Simulation summary

[DD-r2SCANH with spin-orbit coupling] Cs3Nb(O2)4 (space group #121): Eg^dir − Eg (DD-r2SCANH) = 0.11 eV
[DFT-r2SCAN] MgAg2Zn (space group Fm-3m): formation energy = -0.13 eV per atom
[r2SCAN+rVV10] CsCuSe (space group #63): mean atomic volume = 35.4 Å³ per atom
[DFT-r2SCAN] Os2TiAl (space group #225): r2SCAN electron-phonon resistivity at 300 K in the lowest-resistivity direction = 16.63 μΩ·cm, ρ_max/ρ_min over crystal directions in r2SCAN = 1, phonon contribution to the resistivity at 77 K (Ziman formula, r2SCAN meta-GGA) = 2.31 μΩ·cm, phonon-limited temperature coefficient of resistivity α (r2SCAN, 300 K) = 0.37 % per K, Drude relaxation time at 300 K = 12.8 fs, r2SCAN plasma frequency = 4.79 eV
[DFT-HSE06] CuHfTaS5 (space group #36): calculated smallest direct gap = 0.58 eV
[DFT-HSE06] half-Heusler ZrRhBi: calculated E_gap = 1.34 eV
[DFT-HSE06] SrO (space group P-6m2): calculated smallest direct gap = 4.33 eV; vs measured: SrO (NaCl structure, Fm-3m): smallest direct gap 5.79 eV (2 K, at X)
[r2SCAN+rVV10] Cs3Sb2I6Cl3 (space group P3m1): density = 4.23 g/cm^3, cohesive energy (E_coh) = 2.71 eV per atom
[DFT-r2SCAN] Cs4Na3Ac7O14 (space group #166): mean atomic volume = 20.5 Å³ per atom
[DFT-r2SCAN] Zr4CN3 (space group #221): formation energy = -1.74 eV per atom
[r2SCAN+rVV10 with independent particles and HSE06's gap] Hg2SnF4 (space group #87): IPA optical dielectric constant = 4.39, variation of the optical absorption onset with polarisation = 0.00 eV, theoretical maximum solar cell efficiency for a film 500 nm thick = 19.1 %, linear absorption coefficient at a wavelength of 589 nm = 0.00 per μm
[r2SCAN+rVV10, from the optical spectrum] Li5Ir2PdPt2 (space group #187), wavelength: 633, thickness: 10: plasma frequency of the Drude term = 6.73 eV
[DFT-r2SCAN] Pd5InSe (space group #123): r2SCAN electron-phonon resistivity at 300 K in the lowest-resistivity direction = 26.28 μΩ·cm, ρ_max/ρ_min over crystal directions in r2SCAN = 1.4, phonon contribution to the electrical resistivity at 77 K (Ziman formula) = 6.03 μΩ·cm, phonon-limited temperature coefficient of resistivity α (r2SCAN, 300 K) = 0.351 % per K, Drude relaxation time at 300 K (r2SCAN) = 13.0 fs, r2SCAN plasma frequency = 3.40 eV
[TASK] YAg3(CN)6 (space group #166): excess of the minimum direct energy gap over Eg (DFT, TASK functional) = 0.06 eV
[r2SCAN+U] Li3MnO3F (space group Pmmm): formation energy = -2.38 eV per atom
[DFT-r2SCAN] Re2AlSi (space group P21): mean atomic volume = 14.0 Å³ per atom